When an isolated pair of neutral Cd and Sn atoms (lowest electronic state found) is calculated with scalar-relativistic r2SCAN, the highest occupied orbital eigenvalue ε_H at 1.4 Å is -5.40 eV, the highest occupied orbital eigenvalue ε_H at 1.5 Å is -5.55 eV, the highest occupied orbital eigenvalue ε_H at 1.6 Å is -5.44 eV, the highest occupied orbital eigenvalue ε_H at 1.8 Å is -5.14 eV, the highest occupied orbital eigenvalue ε_H at 2 Å is -4.91 eV and the highest occupied orbital eigenvalue ε_H at 2.2 Å is -4.71 eV.

We ran scalar-relativistic r2SCAN on a neutral Rb atom interacting with a neutral Ru atom in vacuum (energetically most favorable electronic state identified) and found that its highest occupied orbital eigenvalue ε_H at 1.3 Å is -4.79 eV, its highest occupied orbital eigenvalue ε_H at 1.4 Å is -4.59 eV, its highest occupied orbital eigenvalue ε_H at 1.5 Å is -4.56 eV, its highest occupied orbital eigenvalue ε_H at 1.6 Å is -4.30 eV, its highest occupied orbital eigenvalue ε_H at 1.8 Å is -3.61 eV and its highest occupied orbital eigenvalue ε_H at 2 Å is -3.14 eV.